Simulation summary

When the (20-21) surface of Y3AlN2 (P63/mmc) is calculated with r2SCAN, the surface energy γ is 1.19 J m⁻².

When Pb2Ti3O8 (C2/m) is calculated with r2SCAN+U, the density ρ is 6.28 g/cm^3 and the energy relative to competing phases is 22 meV atom⁻¹.

We ran r2SCAN on a post-perovskite calcium iridate(010) slab and found that its surface energy γ is 1.60 J m⁻².

We ran r2SCAN on the (103) surface of ThRuSi3 (I4mm) and found that its surface energy γ is 1.73 J m⁻².